Calculated properties

Calculations on tricarbonyl(trimethylenemethane)ruthenium adsorbed on a full inhibitor layer of pyridine (bound by pyridine → pyridine*; 2.5 per nm²), less one molecule per cell, on bare Ru(0001) (1.57 nm² cell) with transition-state theory on optB88-vdW//r²SCAN+rVV10 (remark: not checked against measurements; with estimated vibrations) yield an Arrhenius activation energy for molecular desorption (250 °C) of 2.31 eV, a lg(k_des/s⁻¹), molecular desorption, T = 150 °C of -9.3, a lg(k_des/s⁻¹), molecular desorption, T = 250 °C of -4.0 and a lg(k_des/s⁻¹), molecular desorption, T = 350 °C of -0.5.
Calculations on bis(cyclopentadienyl)ruthenium adsorbed on a full inhibitor layer of acetic acid (bound by AcOH + OH* → C2H3O2* + H2O; 3.4 per nm²) on amorphous SiO2 with 4.1 OH/nm² (1.45 nm² cell) with transition-state theory on optB88-vdW//r²SCAN+rVV10 (remark: not checked against measurements; one patch of a glass that a learned potential made; the slab has a lower form; with estimated vibrations) yield an Arrhenius activation energy for molecular desorption (250 °C) of 0.75 eV, a lg(k_des/s⁻¹), molecular desorption, T = 150 °C of 7.3, a lg(k_des/s⁻¹), molecular desorption, T = 250 °C of 9.1 and a lg(k_des/s⁻¹), molecular desorption, T = 350 °C of 10.2.
Calculations on (benzene)(1,3-cyclohexadiene)ruthenium adsorbed on amorphous Si3N4 with surface densities of 4.3 NH2 and 4.3 NH per nm² (1.16 nm² cell) with transition-state theory on HSE06-D3(BJ)//r²SCAN+rVV10 (remark: not checked against measurements; one patch of a glass that a learned potential made; the slab has a lower form) yield an Arrhenius activation energy for molecular desorption (250 °C) of 0.91 eV, a lg(k_des/s⁻¹), molecular desorption, T = 150 °C of 7.0, a lg(k_des/s⁻¹), molecular desorption, T = 250 °C of 9.2, a lg(k_des/s⁻¹), molecular desorption, T = 350 °C of 10.6 and a lg(k_des/s⁻¹), molecular desorption, T = 450 °C of 11.5.
Calculations on tricarbonyl(cycloheptatriene)molybdenum adsorbed on a full inhibitor layer of (dimethylamino)trimethylsilane (bound by SiMe3(NMe2) → SiC5H14N* + ½ H2; 2.0 per nm²) on bare tungsten(110) (1.48 nm² cell) with transition-state theory on r²SCAN+rVV10 (remark: not checked against measurements; with estimated vibrations) yield an Arrhenius activation energy for molecular desorption (250 °C) of 0.53 eV, a log₁₀ of the Arrhenius prefactor for desorption of the intact molecule, in s⁻¹, at 250 °C of 17.9, a lg(k_des/s⁻¹), molecular desorption, T = 150 °C of 11.6 and a lg(k_des/s⁻¹), molecular desorption, T = 250 °C of 12.8.
Calculations on methanesulfonic acid adsorbed on amorphous Al2O3 with 7.2 OH per nm² (1.11 nm² cell) with transition-state theory on rev-vdW-DF2//r²SCAN+rVV10 (remark: not checked against measurements; one patch of a glass that a learned potential made; the slab has a lower form) yield an Arrhenius activation energy for molecular desorption (250 °C) of 1.29 eV, a lg(k_des/s⁻¹), molecular desorption, T = 150 °C of 3.1, a lg(k_des/s⁻¹), molecular desorption, T = 250 °C of 6.1, a lg(k_des/s⁻¹), molecular desorption, T = 350 °C of 8.0 and a lg(k_des/s⁻¹), molecular desorption, T = 450 °C of 9.5.